When the Ga-Mg pair (Ga_In–Mg_In) in bixbyite In2O3 (No. 206) (charge 0, spin 1/2, on the In site with 6 O at a mean 2.18 Å and the In site with 6 O at a mean 2.19 Å, about C1 symmetry, nucleus: In with 6 O at 2.18 to 2.20 Å, 3.78 Å from the atom with the most spin) is calculated with DD-PBE0 on HSE06 geometries (remark: a lower, rearranged state exists), the C_Q(¹¹⁵In) is 151 MHz and the N↑ − N↓ in the atom's Voronoi cell is -0.002 electrons. When the In-In pair (In_Sn–In_Sn) in tetragonal rutile SnO2 (charge +1, spin 3/2, about C1 symmetry, nucleus: In with 6 O at 2.07 to 2.30 Å, part of the defect, 2.29 Å from the atom with the most spin) is calculated with PBEsol on HSE06 geometries (remark: a lower, rearranged state exists; a state with opposed spins is lower; the ground state is unsure; not a gapped ground state in this method), the C_Q(¹¹⁵In) is 183 MHz and the N↑ − N↓ in the atom's Voronoi cell is -0.008 electrons. When the In-vacancy pair (In_Ga–V_Ga) in β-Ga2O3 (charge -1, spin 1, on the Ga site with 4 O at a mean 1.84 Å and the Ga site with 6 O at a mean 2.00 Å, about Cs symmetry, nucleus: In with 6 O at 2.08 to 2.23 Å, part of the defect, 3.51 Å from the atom with the most spin) is calculated with PBEsol on HSE06 geometries, the C_Q(¹¹⁵In) is 128 MHz and the N↑ − N↓ in the atom's Voronoi cell is 0.000 electrons. When the In-Zn pair (In_Ga–Zn_Ga) in alpha-GaN (charge 0, spin 1/2, about Cs symmetry, nucleus: In with 4 N at 2.10 to 2.12 Å, part of the defect, 5.0 Å from the atom with the most spin) is calculated with DD-PBE0 on HSE06 geometries, the C_Q(¹¹⁵In) is 50.2 MHz and the N↑ − N↓ in the atom's Voronoi cell is 0.003 electrons. When the Li-Sn pair (Li_Zn–Sn_Ga) in ZnGaInO4 (No. 10) (Ga and Zn ordered in rows, charge +1, spin 1/2, about C1 symmetry, nucleus: In with 6 O at 2.15 to 2.24 Å, 4.61 Å from the atom with the most spin) is calculated with DFT-HSE06, the C_Q(¹¹⁵In) is 200 MHz, the η is 0.48, the N↑ − N↓ in the atom's Voronoi cell is 0.000 electrons, the s contribution to the site's PAW-sphere spin magnetisation is -0.001 electrons and the N_d↑ − N_d↓ in the atom's PAW sphere is 0.001 electrons.